Calculated properties

## Zn5SSe2Te2 (space group I-4m2), (100) surface, 4.1 Å film
r2SCAN+D4 results
electron affinity (EA): 3.17 eV

## zirconium titanium niobium iodide ZrTiNb2I12 (space group C2/m)
r2SCAN+D3(BJ) results
heat of formation: -1.04 eV/atom

## barium strontium niobium oxide Ba3SrNb2O9 (space group P-3m1), Sc_{Ba} (12-fold site), 1-in-9 replacement
DFT-HSE06 results
remark: doubtful
total spin magnetic moment of the cell: 0.500 μ_B
highest spin moment of any atom: 0.063 μ_B

## Fe-Co-Ni compound Fe2CoNi2 (space group R-3m)
EAM (force field) results
elastic stiffness coefficient c44: 47.31 GPa
Poisson's ratio (Voigt–Reuss–Hill average): 0.342
speed of sound (longitudinal, polycrystalline): 5.119 km/s
isotropic aggregate V_S: 2.511 km/s
elastic Debye temperature θ_D: 375.6 K

## yttrium carbide Y4C5 (space group Pbam)
rev-vdW-DF2 results
electronic DOS in a window of about ±0.4 eV centered on the Fermi energy: 0.363 states/eV per atom

## FePd2Cu (space group I4/mmm)
DFT (LDA) results
calculated VBM–CBM gap: 0.00 eV

## TiTe (titanium(II) telluride) (space group P4/nmm), N_{i}^{0}, 32-site supercell
mBEEF results
electronic DOS in a window of about ±0.4 eV centered on the Fermi energy: 0.627 states/eV per atom

## silver aluminum gallium telluride Ag4AlGa3Te8 (space group P1)
r2SCAN-L results
remark: doubtful: it includes the strain energy of another functional's geometry
heat of formation: -0.30 eV/atom